rhombohedral Ru₆Pt (R-3m), (11-20) slab, 6.7 Å thick film; r²SCAN+SOC; density of states within about 0.2 eV of the Fermi level: 1.213 states/eV per atom
monoclinic FeIr₂Ni₈ (C2/m), (110) slab, 3.4 Å thick film; PBEsol; density of states within about 0.2 eV of the Fermi level: 1.769 states/eV per atom; spin polarisation near the Fermi level: -34.80 %; largest spin moment on one atom: 2.961 μB
trigonal BaRu₂O₆ (P-31m); r2SCAN; density of states within about 0.2 eV of the Fermi level: 0.590 states/eV per atom
rhombohedral PtNi₂Si₄ (R-3m), (11-20) slab, 7.3 Å thick film; HSE06 (remark: doubtful); density of states within about 0.2 eV of the Fermi level: 0.301 states/eV per atom
tetragonal BaRhIrSn₂ (P4/nmm), (100) slab, 9.2 Å thick film; r2SCAN; density of states within about 0.2 eV of the Fermi level: 0.597 states/eV per atom
tetragonal MoPt (P4/mmm), (101) slab, 6.8 Å thick film; LDA (VWN); density of states within about 0.2 eV of the Fermi level: 1.144 states/eV per atom
monoclinic V₅Mo (C2/m), (110) slab, 11.0 Å thick film; optB86b-vdW; density of states within about 0.2 eV of the Fermi level: 1.535 states/eV per atom
tetragonal Y₄N₃ (I4/mmm); r2SCAN; density of states within about 0.2 eV of the Fermi level: 0.306 states/eV per atom
TaSe2 (P-6m2), sheet, 2 layers; GAM; density of states within about 0.2 eV of the Fermi level: 0.785 states/eV per atom
orthorhombic CoPt₃ (Pmmm), (110) slab, 4.4 Å thick film; vdW-DF (remark: doubtful); density of states within about 0.2 eV of the Fermi level: 1.500 states/eV per atom; spin polarisation near the Fermi level: -40.62 %
monoclinic Ni₂GaP (P2₁/c), (001) slab, 7.8 Å thick film; BEEF-vdW; density of states within about 0.2 eV of the Fermi level: 0.556 states/eV per atom
RhIn2 (Fm-3m); HSE06; density of states within about 0.2 eV of the Fermi level: 0.424 states/eV per atom; mean Fermi velocity: 10.55 10⁵ m/s
ScGe (I41/amd), (001) surface, 10.0 Å film; r2SCAN; density of states within about 0.2 eV of the Fermi level: 0.735 states/eV per atom
GeSi6C (R3m), (11-20) surface, 7.4 Å film; r²SCAN+SOC; density of states within about 0.2 eV of the Fermi level: 0.190 states/eV per atom
orthorhombic CrIr₂ (Cmcm), (001) slab, 10.6 Å thick film; HSE06; density of states within about 0.2 eV of the Fermi level: 0.780 states/eV per atom
monoclinic PdCu₄ (C2/m); HSE06; density of states within about 0.2 eV of the Fermi level: 0.243 states/eV per atom
hexagonal TaReSi (P-62m), (10-10) slab, 17.8 Å thick film; r2SCAN; density of states within about 0.2 eV of the Fermi level: 0.419 states/eV per atom
tetragonal Nb₅SiAs₂ (I4/mcm), (100) slab, 10.0 Å thick film; HSE06; density of states within about 0.2 eV of the Fermi level: 0.442 states/eV per atom
tetragonal IrNiSn₄ (P4/mmm), (101) slab, 3.6 Å thick film; HSE06 (remark: doubtful); density of states within about 0.2 eV of the Fermi level: 0.498 states/eV per atom
cubic ordered LaIn₀.₅Ga₀.₅ (Fm-3m), (110) slab, 10.8 Å thick film; HSE06; density of states within about 0.2 eV of the Fermi level: 0.529 states/eV per atom
rhombohedral Hf₂InN (R3m), (11-20) slab, 4.8 Å thick film; PBEsol; density of states within about 0.2 eV of the Fermi level: 0.705 states/eV per atom
monoclinic Ca₃Pd₄Bi₂ (C2/m), (001) slab, 8.9 Å thick film; r²SCAN+SOC; density of states within about 0.2 eV of the Fermi level: 0.306 states/eV per atom
phi-AgIn₂, (100) slab, 6.8 Å thick film; r2SCAN (remark: doubtful); density of states within about 0.2 eV of the Fermi level: 0.420 states/eV per atom
hexagonal PdAu₃ (P6₃/mmc), (0001) slab, 9.4 Å thick film; HSE06 (remark: doubtful); density of states within about 0.2 eV of the Fermi level: 0.268 states/eV per atom
Ti2Cr2CN3 (R-3m), (11-20) surface, 5.9 Å film; TASK; density of states within about 0.2 eV of the Fermi level: 0.329 states/eV per atom; spin polarisation near the Fermi level: 21.17 %; largest spin moment on one atom: 2.726 μB
monoclinic In₈Sn₃ (C2/m), (100) slab, 15.3 Å thick film; HSE06 (remark: doubtful: the cells may differ in a second way, such as a distortion that only some of them made, so their differences needn't come from the stated change); density of states within about 0.2 eV of the Fermi level: 0.341 states/eV per atom
Ti6ZnTe2 (P-62m), (10-10) surface, 12.2 Å film; HSE06; density of states within about 0.2 eV of the Fermi level: 0.622 states/eV per atom
orthorhombic AuSnBi₂ (Pmmn), (100) slab, 5.9 Å thick film; PBEsol+D3(BJ) (remark: doubtful); density of states within about 0.2 eV of the Fermi level: 0.552 states/eV per atom
rhombohedral PtAg (R-3m); r²SCAN+rVV10; density of states within about 0.2 eV of the Fermi level: 0.611 states/eV per atom; mean Fermi velocity: 5.845 10⁵ m/s
tetragonal HoCuAs₂ (P4/nmm); r²SCAN+SOC; density of states within about 0.2 eV of the Fermi level: 0.365 states/eV per atom; largest spin moment on one atom: 3.791 μB; largest orbital moment on one atom, in size: 1.035 μB
tetragonal CaPt₂Ga₂ (I4/mmm), (100) slab, 8.2 Å thick film; HSE06; density of states within about 0.2 eV of the Fermi level: 0.338 states/eV per atom
rhombohedral BaCu (R-3m), (11-20) slab, 4.4 Å thick film; r2SCAN; density of states within about 0.2 eV of the Fermi level: 0.544 states/eV per atom